- Cs2 In1 Sb1 [Amm2]: HSE06 density 4.166 g/cm³, average nearest-neighbor distance ⟨d$_{NN}$⟩ 3.447 Å, cell length a 4.640 Å, cell parameter along the b axis 5.942 Å, unit-cell edge length c 14.52 Å, average Sb-site bond length (2 nearest neighbors) 2.911 Å
- Hf1 Mo3 S6 Te2 [P3m1]: rVV10 density 5.950 g/cm³, average nearest-neighbor distance ⟨d$_{NN}$⟩ 2.533 Å, cell length a 3.399 Å, unit-cell edge length c 25.48 Å, average Hf-site bond length (6 nearest neighbors) 2.544 Å
- Al3 Ga3 S3 Se1 Te2 [P31m]: r2SCAN+D3(BJ) density 3.959 g/cm³, average nearest-neighbor distance ⟨d$_{NN}$⟩ 2.427 Å, cell length a 6.547 Å, unit-cell edge length c 8.142 Å, average distance d$_{avg}$ from Te to the 3 nearest atoms 2.610 Å, average distance d$_{avg}$ from Se to the 3 nearest atoms 2.426 Å
- MgZnSi2Sb4 [I-4]: PBEsol density 4.614 g/cm³, average nearest-neighbor distance ⟨d$_{NN}$⟩ 2.614 Å, cell length a 6.180 Å, unit-cell edge length c 11.93 Å, average Zn-site bond length (4 nearest neighbors) 2.646 Å